Simulation summary

With r2SCAN+rVV10, we obtain for the reaction P-O + HF → P-F + H-O of one molecule with one P-O bond in borophosphosilicate glass with a 3:2:14 molar ratio of boron to phosphorus to silicon (model composition Si28B6P4O75) (at one 1.56 Å bond picked for a low transition state, with the attacked P bonded to 4 O, and the leaving O to 1 P and 1 Si at an angle of 147° to the bond, at the transition state) (remark: the glass is a bond-switching model; other bonds change too; the highest of 3 saddles; the H passes by way of another atom; a higher saddle may lie on the way) a Bader charge on the attacked P atom of 3.78 e, a Bader effective charge of the departing O atom of -1.52 e, a Bader charge of the fluorine from the molecule of -0.80 e and a net atomic charge of the transferred H from Bader analysis of 0.69 e.